Simulation summary

With B3LYP-D4/C-PCM, we obtain for the second transition state in the aqueous cleavage of the In-N bond of [In(OH)3-NH2]⁻ (a cluster model of InN in an alkali) by HF (3 further explicit waters, etchant at 1 mol/L, a path on which the metal first binds the new group; at this point: In-N breaks) a length of the In–N bond to the leaving group of 3.190 Å and a magnitude of the imaginary wavenumber of 107 cm-1.